crystal; space group; theory; result
CsLi₂SbI₆; R3̄; r²SCAN+rVV10 shifted to the HSE06 gap; "onset of direct absorption at 1 per μm 3.32 eV; theoretical onset above band gap 0.05 eV; onset of direct absorption at 10 per μm 3.34 eV; direct absorption at 589 nm 0.00 per μm; efficiency of an ideal solar cell 0.5 μm thick by direct absorption 2.1 %"
LaCoSb; Cmcm; r²SCAN; energy of formation -0.66 eV per atom
Ti₂MoC₂; C2/m; r²SCAN; "plasma frequency 3.39 eV; rms Fermi velocity 3.16 ×10⁵ m/s; resistivity times mean free path 15.0 ×10⁻¹⁶ Ω m²; lowest plasma frequency 2.97 eV; highest plasma frequency 3.61 eV; resistivity times mean free path along best axis 12.2 ×10⁻¹⁶ Ω m²"
Au₂O(SeO₃)₂; Pba2; r²SCAN+rVV10; "mean Bader basin volume (Au) 17.2 Å³; mean Bader basin volume (Se) 14.6 Å³; mean Bader basin volume (O) 13.3 Å³"
V₄Si₄O₁₃; P1̄; HSE; theoretical least direct gap 1.15 eV
HfSi; Cmcm; r²SCAN; "mean Bader charge (Hf) 1.34 e; mean Bader charge (Si) -1.34 e"
HfTi2O6; C2/m; r²SCAN; "theoretical least direct gap slope with log volume -0.74 eV; hydrostatic bulk modulus 164 GPa"
Mg₂Pd₅Zn; Pbam; r²SCAN; states at the Fermi level 0.26 per eV per atom
CaPd₄In₆; I4̄2m; r²SCAN; states at the Fermi level 0.52 per eV per atom
LaAgSn; P6₃/mmc; r²SCAN; "field gradient Vzz (La) -0.48 ×10²¹ V/m²; field gradient's asymmetry (La) 0.00; quadrupole coupling size (La) 2.39 MHz; highest NQR line (La) 0.512 MHz; field gradient Vzz (Ag) 13.8 ×10²¹ V/m²; field gradient's asymmetry (Ag) 0.00"
ScCo₃P₂; C2/m; r²SCAN; elastic constant (C46) -2.5 GPa
LiMgAl₃H₁₂; P2₁/c; r²SCAN; "electron density of states mass 2.5 m_e; effective density of conduction states at 300 K 9.7e+19 per cm³; distance to the next conduction band 0.00 eV; hole mass 5.6 m_e; hole density of states mass 9.0 m_e; effective density of valence states at 300 K 6.8e+20 per cm³"
SnSO₄; P2₁/c; r²SCAN; "electron mass within layers 1.1 m_e; electron density of states mass 1.6 m_e; effective density of conduction states at 300 K 5.2e+19 per cm³; distance to the next conduction band 0.00 eV; hole mass 4.7 m_e; hole mass within layers 6.9 m_e"
KSrFeAmO6; F-43m; r²SCAN+U; "effective density of valence states at 300 K 7.2e+20 per cm³; distance to the next valence band of its spin 0.00 eV; distance to the valence top of the other spin 0.49 eV"
TlZn₃GaO₆; R3m; r²SCAN; "electron density of states mass 0.21 m_e; effective density of conduction states at 300 K 2.4e+18 per cm³; distance to the next conduction band 1.66 eV; hole mass 2.6 m_e; hole density of states mass 4.5 m_e; effective density of valence states at 300 K 2.4e+20 per cm³"
SrPtBi; Pnma; r²SCAN+rVV10; "reflectance (450 nm) 44 %; reflectance (550 nm) 43 %; reflectance (633 nm) 44 %; reflectance (650 nm) 45 %"